Calculated properties

We ran r2SCAN meta-GGA on an added chlorine atom in amorphous Ru70Ta30 (in one cell, at the highest saddle of the easiest endless path, with nearby atoms Ru 2.27, Ru 2.28, Ru 2.31, Ta 2.46, Ru 2.60, Ru 2.69, Ta 2.93 Å away) (remark: a learned potential made the glass) and found that its Bader charge on Cl is -0.67 e, its approximate partial volume of Cl is 15.8 Å^3 and its maximum host-atom displacement (Ta atom) is 0.94 Å.
When Mn replacing Al in magnesium aluminium oxide spinel in Fd-3m is calculated with r2SCAN meta-GGA, the r_min(Mn–O), charge state q = +1 is 1.91 Å and the Mn off-site displacement, q = +1 is 0.00 Å.
When F in an interstitial position in TiC (titanium(IV) carbide) in Fm-3m (most stable configuration, F on the site of a displaced C atom, 6 Ti and 1 C neighboring F, host C left off lattice positions) is calculated with r2SCAN meta-GGA, the smallest ħω of the three localized F modes in a rigid host lattice is 36 meV, the second-lowest of the three local vibrational mode energies of F (host atoms fixed) is 36 meV and the highest of the three localised-mode energies of fluorine (frozen host) is 44 meV.
We ran B3LYP-D4/C-PCM on TS2 (Y(OH)F(H2O)-OY(OH)2(H2O) + HCl, Y–O cleavage, Y2O3 cluster model, aq.) (3 further explicit waters, etchant at 1 mol/L, its parts already together, a path on which the metal first binds the new group; at this point: Y-O breaks) and found that its imaginary-mode frequency ν_i (magnitude) is 124 1/cm.
When Hf on Al's site next to Y on Al's site in wurtzite AlN in P63mc (charge -1, spin 1, about Cs symmetry, nucleus: Y with 5 N at 2.18 to 2.97 Å, part of the defect, 2.92 Å from the atom with the most spin) is calculated with HSE06 hybrid DFT, the atomic spin population (Voronoi partitioning) is 0.361 electrons, the s-projected spin magnetization within the atom's PAW sphere is 0.011 electrons, the p-orbital spin population in the atom's PAW sphere is 0.060 electrons, the d-orbital spin population in the atom's PAW sphere is 0.287 electrons and the atomic f spin population ρ_f (PAW sphere) is 0.016 electrons.
We ran transition-state theory with Eckart tunneling on ωB97M-V//ωB97X-D3(BJ) on the gas-phase oxidative addition Rh(CH2CHCH2)(CO) + SiH2Cl2 → Rh(CH2CHCH2)(SiH2Cl)Cl(CO) (remark: this method missed its lab check on rates; part of the path wasn't followed, so the barrier may be higher; a lower saddle may exist; overstated, as the saddle lies below the reactants; may be far slower at low pressure) and found that its log10 of the high-pressure-limit rate constant (cm³ molecule⁻¹ s⁻¹) at 100 °C is -9.6, its log10 of the high-pressure-limit rate constant (cm³ molecule⁻¹ s⁻¹) at 200 °C is -9.8, its log10 of the high-pressure-limit rate constant (cm³ molecule⁻¹ s⁻¹) at 300 °C is -10.5 and its log10 of the high-pressure-limit rate constant (cm³ molecule⁻¹ s⁻¹) at 400 °C is -11.1.
We ran vdW-DF2 on atomic N adsorbed on Pt(111), with a quarter layer of O in fcc hollows (2×2) (coverage 0.94 per nm², reacted: NO (with O from the surface, on Pt)) (remark: not checked against measurements; other products may be lower) and found that its energy change on reactive adsorption of the gas-phase molecule (negative if exothermic) is -4.36 eV.
When the aqueous conversion of [Sc(C2H5O7P2)(H2O)4] (pentagonal bipyramidal, singlet, ligand bound by 3 phosphoryl O, protonated at alcohol O and phosphoryl O) to [Sc(C2H5O7P2)(H2O)6] (square antiprismatic, singlet, ligand bound by 2 phosphoryl O, protonated at alcohol O and phosphoryl O) (balanced by liquid water; ligand, in any protonation state: 1-hydroxyethane-1,1-diphosphonate) is calculated with LC-ωPBE-D3(BJ)/SMD//B3LYP-D4 with no outer waters (remark: not checked against measurements), the standard Gibbs energy difference (products − reactants) at 25 °C is 28.5 kJ/mol.
When the removal of one surface atom as SiH4(g) on initially bare 4H-SiC(11-20), after adsorbing 29.8 H per nm² (1.07 nm² cell) is calculated with RPBE//r2SCAN+rVV10 (remark: not checked against measurements; a rebuilt layer, which a real surface needn't reach; an upper bound), the lowest removal energy found among the sites, with any ligands supplied by the surface is 1.77 eV.
When an O atom (neighbours Zn at 1.86 Å (which has 4 O), Zn at 1.87 Å (4 O), Zn at 1.93 Å (4 O)) in a-In–Ga–Zn–O with cation ratio In:Ga:Zn = 1:3:6 (no defects, quench #8, broadening = 1 eV, energy calibrated to expt. ZnO peak) is calculated with LAK with a full core hole on r2SCAN geometries (remark: such values missed their lab check; a learned potential made the glass), the photon energy at which the O K-edge absorption cross section first reaches 0.25 Mb is 531.74 eV, the centroid energy of the O K-edge absorption spectrum between 528 and 548 eV is 538.66 eV, the O K-edge XANES peak energy (peak 1 of 3) is 534.7 eV, the energy of the 2nd of 3 maxima in the oxygen K-edge X-ray absorption spectrum is 536.8 eV and the O K-edge XANES peak position (peak 3 of 3) is 543.0 eV.
We ran r2SCAN with HSE06 band edges on Hf on Mg's site in MgZn3Se4 in P-43m (an ordered alloy, in the growth that favours it most, with chemical potentials relative to the elements of -1.25 eV for Hf and -1.24 eV for Mg) (remark: not checked against measurements) and found that its formation energy at the VBM for charge state +2 is -1.66 eV and its midgap formation energy is 0.98 eV.
We ran r2SCAN on HSE06 geometries on a La vacancy defect next to Hf replacing La in hexagonal lanthanum sesquioxide (charge -1, spin 1/2, about C1 symmetry, nucleus: Hf with 6 O at 2.07 to 2.15 Å, part of the defect, 3.37 Å from the atom with the most spin) (remark: this charge is never the stable one; not fully relaxed) and found that its atomic spin population (Voronoi partitioning) is -0.006 electrons.
When the reaction Cl(g) → Cl(surface) on In0.5Ga0.5As(110) surface carrying 16.5 adsorbed chlorine atoms per nm², with no adsorbates beforehand (in-plane supercell area: 1.46 nm2) is calculated with rev-vdW-DF2//r2SCAN+rVV10 (remark: r2SCAN+rVV10 missed its lab check on metals; a rebuilt layer, which a real surface needn't reach; the alloy is an ordered stand-in), the mean reaction energy between zero coverage and this coverage is -2.86 eV.
We ran LAK on r2SCAN geometries on an In atom (bonded to 6 O; 2.60 Å from the defect) at interstitial H (charge -1; as a hydroxyl; nearest metals In at 2.5 Å, In at 2.6 Å, In at 2.8 Å, In at 2.9 Å and In at 3.3 Å) in In2O3 with an amorphous structure (remark: such values missed their lab check, which had only other elements; a learned potential made the glass; it may ionize in a larger cell; metals trap two of the electrons, and in HSE06 such forms are almost never as stable as charge +1) and found that its ¹¹⁵In NMR quadrupolar coupling parameter C_Q is -204 MHz.
We ran HISS on Fe on B's site in cubic BAs in F-43m (net spin 5 μB at charge 0 and 4 μB at charge -1) (remark: the spin is unsure; such barriers missed their lab check, and real ones can be far lower) and found that its classical barrier to hole trapping by the defect in charge state -1, from configuration-coordinate curves is 1.48 eV and its ΔE_b for h⁺ capture (Marcus), initial charge state -1 is 1.64 eV.
We ran r2SCAN meta-GGA on InAs (indium monoarsenide) in F-43m (stretched along [100] with all other stress components relaxed to a constant 2 GPa hydrostatic tension, stress and strain in excess of their hydrostatic values) and found that its enthalpy change ΔH at a tensile strain of 15% is 110.1 meV per atom, its enthalpy change ΔH at a tensile strain of 17.5% is 149.3 meV per atom, its enthalpy change ΔH at a tensile strain of 20% is 193.6 meV per atom, its enthalpy change ΔH at a tensile strain of 22.5% is 242.1 meV per atom, its enthalpy change ΔH at a tensile strain of 25% is 294.2 meV per atom and its enthalpy change ΔH at a tensile strain of 27.5% is 348.8 meV per atom.
We ran r2SCAN meta-GGA on an In atom (neighbours O at 2.09, 2.17, 2.19, 2.34, 2.36 and 2.40 Å; nearest metal Ga at 3.00 Å; 5.04 Å from the defect) at an O vacancy holding one H (charge 0; as H on metal; the missing O was bonded to 2 In and 1 Zn; nearest metals In at 2.1 Å, Zn at 2.2 Å, In at 2.4 Å, Ga at 3.1 Å and Ga at 3.8 Å) in amorphous InGaZnO4 of low density (4.75 g/cm³) (remark: not checked against measurements; a learned potential made the glass; it may ionize in a larger cell; this method's Ga and In couplings were 30 to 70% too small in two measured radicals; the isotropic part lacks core polarization; this form is never the stable one in HSE06) and found that its ¹¹⁵In isotropic hyperfine coupling constant is 389 MHz, its smallest-magnitude principal value of the ¹¹⁵In hyperfine tensor is 382 MHz, its ¹¹⁵In HFCC (intermediate-magnitude principal component) is 383 MHz and its ¹¹⁵In hyperfine coupling tensor principal component (largest in magnitude) is 402 MHz.
We ran r2SCAN on HSE06 geometries on Ti replacing Si next to Mg replacing Si in β-trisilicon tetranitride (charge -1, spin 1/2, about C1 symmetry, nucleus: N with 3 Si at 1.74 to 1.76 Å, 2.86 Å from the atom with the most spin) (remark: in a test radical the isotropic part was over 25% off the all-electron value) and found that its ¹⁴N isotropic hyperfine coupling constant is 6.97 MHz and its axial part b of the ¹⁴N hyperfine interaction (A∥ = a_iso + 2b) is 4.94 MHz.
We ran r2SCAN+rVV10 on wurtzite ZnO with Ca on 25% of the cation sites ((0001) film at +3% biaxial strain, one quasi-random Zn36Ca12O48 cell, lowest unconstrained path found for polarization reversal in 48 formula units) (remark: not checked against measurements) and found that its transition-state energy for polarization switching, relative to the initial polar state is 28.8 meV per formula unit.
We ran DD-PBE0 on HSE06 geometries on C on Si's site next to In on Si's site in diamond cubic Si in Fd-3m (charge 0, spin 1/2, about Cs symmetry, nucleus: In with 1 C at 2.31 Å and 3 Si at 2.56 to 2.61 Å, part of the defect, 2.61 Å from the atom with the most spin) (remark: the cell is far too small for this state) and found that its atomic spin population (Voronoi partitioning) is 0.048 electrons.
When the reaction Cl* + H* → HCl(g) (recombinative desorption) at two top atoms that face each other across a trough (In-Cl and P-H) on otherwise adsorbate-free InP(110) surface (1.47 nm² simulation cell) is calculated with transition-state theory on r2SCAN+rVV10 (remark: this method missed its lab check on barriers; the products lie above the transition state; the saddle may be that of another motion), the log₁₀ of the first-order rate constant for barrier crossing at 400 °C, in s⁻¹ is 6.2, the log₁₀ of the first-order rate constant for barrier crossing at 550 °C, in s⁻¹ is 7.6 and the log₁₀ of the first-order rate constant for barrier crossing at 700 °C, in s⁻¹ is 8.6.
We ran HISS + one-dimensional multiphonon theory with HSE06 coupling on Si replacing Hf in HfO2 (hafnium(IV) oxide) in Pca21 (total magnetic moment 0 μB for q = 0 and 1 μB for q = -1, metastable configuration at q = 0) (remark: the carrier changes its orbital on the way; from an extrapolated curve; such values missed their lab check badly, and real capture can be far faster) and found that its direct NMP electron capture cross section, 300 K, charge state 0 is 1.9e-16 cm².
We ran r2SCAN+rVV10//rev-vdW-DF2 on the CH3CH2I* → C2H5* + I* step on the (111) facet of Rh precovered with 1.3 hfac per nm² (1.57 nm² cell, hfac: hexafluoroacetylacetonate) (remark: not checked against measurements; the slab's lower magnetic state isn't used) and found that its energy of reaction with all species adsorbed separately is -1.40 eV.
We ran BEEF-vdW on rev-vdW-DF2 geometries on an ordered monolayer of the carboxylic acid C12H24O3 (R-COOH → RCOO* + H*, R = 11-hydroxyundecyl, H* on a surface anion) on bare monoclinic ZrO2(-111) substrate (remark: not checked against measurements; a small difference, which magnifies errors) and found that its ΔE per added molecule (2.25 → 4.51 molecules/nm², ΔE < 0 favorable) is -1.8 eV.